Within PBEsol+D3(BJ), NaICl2 (R-3m) (remark: without LO-TO splitting) is found to have a highest zone-center phonon frequency of 265 cm⁻¹.
Within PET-OMAD-S (machine-learned potential), a sheet of WTeO (remark: without LO-TO splitting) is found to have a highest zone-center phonon frequency of 571 cm⁻¹.
Sr2OSe (R-3m) was studied in DFT (PBE) (remark: without LO-TO splitting), where its highest zone-center phonon frequency equals 264 cm⁻¹.
RuMn3Se8 (R-3) was studied in PET-OMat-S (machine-learned potential) (remark: without LO-TO splitting), where its highest zone-center phonon frequency equals 351 cm⁻¹.
A sheet of indium(II) sulfide (InS) (on the lattice of InSe) was studied in DFT (PBE) (remark: without LO-TO splitting), where its highest zone-center phonon frequency equals 253 cm⁻¹.
CCr2 (P-3m1) was studied in DFT (PBE) (remark: without LO-TO splitting), where its highest zone-center phonon frequency equals 689 cm⁻¹.
Within DFT-LDA, B1 germanium carbide (+1.5% biaxial strain in the (001) plane) (remark: without LO-TO splitting) is found to have a highest zone-center phonon frequency of 295 cm⁻¹.
Within DFT (PBEsol), Cd3SiO (Pm-3m) (remark: without LO-TO splitting) is found to have a highest zone-center phonon frequency of 356 cm⁻¹.
Within SevenNet-l3i5 (machine-learned potential), MgCdZn2O4 (P3m1) (remark: without LO-TO splitting) is found to have a highest zone-center phonon frequency of 568 cm⁻¹.
lanthanum monosulphide (LaS) (Fm-3m) (on the lattice of LaSe) was studied in DFT (PBE) (remark: without LO-TO splitting), where its highest zone-center phonon frequency equals 201 cm⁻¹.
cristobalite-type BPO4 (I-4) (-0.8% biaxial strain in the (001) plane) was studied in DFT (PBEsol) (remark: without LO-TO splitting), where its highest zone-center phonon frequency equals 1096 cm⁻¹.
PbSi3C4 (P3m1) was studied in GFN1-xTB (tight binding) (remark: without LO-TO splitting), where its highest zone-center phonon frequency equals 869 cm⁻¹.